Simulation summary

Q: What does DFT-PBEsol give for orthorhombic Hf<sub>3</sub>BN<sub>2</sub> (Immm, no. 71)?
A: The formation energy is -1.6 eV/atom.

Task: estimate the v2-sregTM result for trigonal Zr<sub>2</sub>HfSn<sub>2</sub>Se<sub>10</sub> (P3m1, no. 156).
Answer: mean electron effective mass 0.48 m_e

Q: What does PET-OMAD-S (machine-learned potential) give for hexagonal ZrScGa<sub>4</sub> (P6/mmm, no. 191)?
A: The shear modulus (Hill average) is 51.33 GPa, the Young's modulus (Hill average) is 130.5 GPa, the elastic constant C11 is 171.8 GPa, the elastic constant C12 is 72.60 GPa, the elastic constant C13 is 71.69 GPa and the elastic constant C33 is 106.7 GPa.

Task: estimate the DFT (LDA) result for hexagonal HgBeP (P6<sub>3</sub>/mmc, no. 194).
Answer: density of states within about 0.2 eV of the Fermi level 0.276 states/eV per atom

Q: What does optPBE-vdW give for rhombohedral MgHg<sub>2</sub>ZnTe<sub>4</sub> (R3m, no. 160)?
A: The density of states within about 0.2 eV of the Fermi level is 0.486 states/eV per atom.

Task: estimate the DFT-PBEsol result for hexagonal Cu<sub>3</sub>Ge (P6<sub>3</sub>/mmc, no. 194).
Answer: formation energy 0.0 eV/atom

Task: estimate the DFT-HSE06 result for orthorhombic ScSiNO<sub>2</sub> (Imma, no. 74) (cell parameters taken from LuSiNO<sub>2</sub>).
Answer: mean distance to the nearest neighbour 1.900 Å and mean distance from the Sc site to its 5 nearest neighbours 2.235 Å

Task: estimate the DFT-PBEsol result for monoclinic Fe<sub>2</sub>Co<sub>5</sub>Ni<sub>5</sub> (C2/m, no. 12) ((010)-plane biaxial strain: -1%).
Answer: longest distance from Ni to its first shell of neighbours 2.482 Å and strain normal to the (010) plane 1.160 %